First-principles data

* gaseous Ti(SiH3)4⁻, doublet, anion of: tetrakis(silyl)titanium: ωB97X-D3(BJ) Hirshfeld charge q(Ti) 0.16 e, Hirshfeld charge on each silyl ligand -0.29 e, unpaired spin population on titanium from Hirshfeld analysis 0.97, Hirshfeld spin population on each silyl ligand 0.01
* gaseous TiCp2Cl2⁻, doublet, anion of: dichlorobis(cyclopentadienyl)titanium: ωB97X-D3(BJ) Hirshfeld charge q(Ti) 0.27 e, Hirshfeld partial charge on each cyclopentadienyl group -0.26 e, partial charge per Cl atom (Hirshfeld) -0.38 e, unpaired spin population on titanium from Hirshfeld analysis 0.87, Hirshfeld spin population on each cyclopentadienyl ligand 0.03, Hirshfeld spin density on each chlorine atom 0.04
* gaseous Ti(OH)⁺, triplet, cation of: hydroxotitanium: ωB97X-D3(BJ) Hirshfeld charge q(Ti) 1.12 e, OH group charge (Hirshfeld) -0.12 e, unpaired spin population on titanium from Hirshfeld analysis 1.98, Hirshfeld spin density on the hydroxide ligand 0.02
* gaseous TiO, name: titanium monoxide: ωB97X-D3(BJ) Hirshfeld charge q(Ti) 0.45 e, Hirshfeld charge q(O) -0.45 e, unpaired spin population on titanium from Hirshfeld analysis 2.06, unpaired spin population on oxygen from Hirshfeld analysis -0.06
* gaseous Ti(NH2)(NMe2)2⁺, singlet, cation of: amidobis(dimethylamido)titanium: ωB97X-D3(BJ) Hirshfeld charge q(Ti) 0.78 e, Hirshfeld partial charge on the amido ligand -0.04 e, stockholder (Hirshfeld) charge on each dimethylamido ligand 0.13 e
* gaseous TiOF2⁻, doublet, anion of: difluorooxotitanium: ωB97X-D3(BJ) Hirshfeld charge q(Ti) 0.34 e, Hirshfeld charge q(O) -0.58 e, partial charge per F atom (Hirshfeld) -0.38 e, unpaired spin population on titanium from Hirshfeld analysis 0.99, unpaired spin population on oxygen from Hirshfeld analysis -0.01, Hirshfeld spin density on each fluorine atom 0.01
* gaseous Ti(SMe)4, name: tetrakis(methanethiolato)titanium: ωB97X-D3(BJ) Hirshfeld charge q(Ti) 0.27 e, least positive Hirshfeld charge on one methanethiolato ligand -0.09 e, most positive Hirshfeld charge on one methanethiolato ligand -0.05 e
* gaseous TiF3Cl, name: chlorotrifluorotitanium: ωB97X-D3(BJ) Hirshfeld charge q(Ti) 0.74 e, partial charge per F atom (Hirshfeld) -0.20 e, Hirshfeld charge q(Cl) -0.13 e
* gaseous Ti(NMe2)2(OH), name: bis(dimethylamido)(hydroxo)titanium: ωB97X-D3(BJ) Hirshfeld charge q(Ti) 0.49 e, stockholder (Hirshfeld) charge on each dimethylamido ligand -0.13 e, OH group charge (Hirshfeld) -0.23 e, unpaired spin population on titanium from Hirshfeld analysis 0.99, integrated Hirshfeld spin density on each dimethylamido ligand 0.00, Hirshfeld spin density on the hydroxide ligand 0.01
* gaseous Ti(NH2)2, name: diamidotitanium: ωB97X-D3(BJ) Hirshfeld charge q(Ti) 0.42 e, Hirshfeld charge per amido ligand -0.21 e, unpaired spin population on titanium from Hirshfeld analysis 1.96, Hirshfeld spin population per amido ligand 0.02
* gaseous TiF(OH)2⁻, singlet, anion of: fluorodihydroxotitanium: ωB97X-D3(BJ) Hirshfeld charge q(Ti) 0.06 e, Hirshfeld charge q(F) -0.36 e, Hirshfeld q(OH) per ligand -0.35 e
* gaseous TiCl(OMe)3⁺, doublet, cation of: chlorotrimethoxotitanium: ωB97X-D3(BJ) Hirshfeld charge q(Ti) 0.68 e, Hirshfeld charge q(Cl) -0.11 e, lowest Hirshfeld group charge among the methoxy ligands 0.03 e, max q_Hirshfeld(OMe ligand) 0.38 e, unpaired spin population on titanium from Hirshfeld analysis -0.01, unpaired spin population on chlorine from Hirshfeld analysis 0.00
* gaseous Ti(SiH3)Cl3⁺, doublet, rearranged, cation of: trichloro(silyl)titanium: ωB97X-D3(BJ) Hirshfeld charge q(Ti) 0.51 e, least positive Hirshfeld partial charge among the chlorine atoms -0.06 e, most positive Hirshfeld charge on a single Cl atom 0.12 e, unpaired spin population on titanium from Hirshfeld analysis 0.95, lowest spin population on an individual chlorine atom from Hirshfeld analysis -0.01, highest chlorine atomic spin population (Hirshfeld) 0.03
* gaseous TiFCl3⁻, doublet, anion of: trichlorofluorotitanium: ωB97X-D3(BJ) Hirshfeld charge q(Ti) 0.32 e, Hirshfeld charge q(F) -0.30 e, partial charge per Cl atom (Hirshfeld) -0.34 e, unpaired spin population on titanium from Hirshfeld analysis 0.89, unpaired spin population on fluorine from Hirshfeld analysis 0.01, Hirshfeld spin density on each chlorine atom 0.03
* gaseous Ti(NHMe)4⁺, doublet, cation of: tetrakis(methylamido)titanium: ωB97X-D3(BJ) Hirshfeld charge q(Ti) 0.58 e, least positive Hirshfeld charge on one methylamido ligand 0.02 e, most positive Hirshfeld charge on one methylamido ligand 0.35 e, unpaired spin population on titanium from Hirshfeld analysis -0.05, lowest Hirshfeld spin population on one methylamido ligand 0.02, highest Hirshfeld spin population on one methylamido ligand 0.90
* gaseous Ti(NH2)2⁺, doublet, cation of: diamidotitanium: ωB97X-D3(BJ) Hirshfeld charge q(Ti) 1.02 e, Hirshfeld charge per amido ligand -0.01 e, unpaired spin population on titanium from Hirshfeld analysis 1.02, Hirshfeld spin population per amido ligand -0.01
* gaseous TiCl(OH)3⁺, doublet, cation of: chlorotrihydroxotitanium: ωB97X-D3(BJ) Hirshfeld charge q(Ti) 0.82 e, Hirshfeld charge q(Cl) 0.17 e, lowest charge on any coordinated OH group from Hirshfeld population analysis -0.02 e, highest net Hirshfeld charge of any hydroxido ligand 0.06 e, unpaired spin population on titanium from Hirshfeld analysis -0.03, unpaired spin population on chlorine from Hirshfeld analysis 0.61
* gaseous TiCl3(acac)⁻, doublet, anion of: (acetylacetonato)trichlorotitanium: ωB97X-D3(BJ) Hirshfeld charge q(Ti) 0.32 e, least positive Hirshfeld partial charge among the chlorine atoms -0.39 e, most positive Hirshfeld charge on a single Cl atom -0.33 e, net Hirshfeld charge on the acetylacetonato ligand -0.25 e, unpaired spin population on titanium from Hirshfeld analysis 0.90, lowest spin population on an individual chlorine atom from Hirshfeld analysis 0.00
* gaseous Ti(SiH3)Cl3, name: trichloro(silyl)titanium: ωB97X-D3(BJ) Hirshfeld charge q(Ti) 0.35 e, net Hirshfeld charge of the SiH3 fragment 0.01 e, partial charge per Cl atom (Hirshfeld) -0.12 e
* gaseous Ti(NMe2)(OH)3⁻, doublet, anion of: (dimethylamido)trihydroxotitanium: ωB97X-D3(BJ) Hirshfeld charge q(Ti) 0.41 e, Hirshfeld (stockholder) charge on the dimethylamido moiety -0.39 e, lowest charge on any coordinated OH group from Hirshfeld population analysis -0.35 e, highest net Hirshfeld charge of any hydroxido ligand -0.34 e, unpaired spin population on titanium from Hirshfeld analysis 0.89, sum of Hirshfeld atomic spin populations over the dimethylamido ligand 0.04
* gaseous TiCl(OH)⁺, doublet, cation of: chloro(hydroxo)titanium: ωB97X-D3(BJ) Hirshfeld charge q(Ti) 1.08 e, Hirshfeld charge q(Cl) -0.05 e, OH group charge (Hirshfeld) -0.03 e, unpaired spin population on titanium from Hirshfeld analysis 1.01, unpaired spin population on chlorine from Hirshfeld analysis 0.00, Hirshfeld spin density on the hydroxide ligand -0.01
* gaseous TiBr2⁻, quartet, anion of: titanium dibromide: ωB97X-D3(BJ) (remark: a ground state's spin is unsure) Hirshfeld charge q(Ti) -0.11 e, partial charge per Br atom (Hirshfeld) -0.45 e, unpaired spin population on titanium from Hirshfeld analysis 2.86, Hirshfeld spin density on each bromine atom 0.07
* gaseous Ti(NCO)4, name: tetrakis(isocyanato)titanium: ωB97X-D3(BJ) Hirshfeld charge q(Ti) 0.75 e, Hirshfeld charge on each isocyanato ligand -0.19 e
* gaseous TiH2F, name: fluorodihydridotitanium: ωB97X-D3(BJ) Hirshfeld charge q(Ti) 0.64 e, partial charge per H atom (Hirshfeld) -0.19 e, Hirshfeld charge q(F) -0.26 e, unpaired spin population on titanium from Hirshfeld analysis 1.00, Hirshfeld spin density on each hydrogen atom 0.00, unpaired spin population on fluorine from Hirshfeld analysis -0.01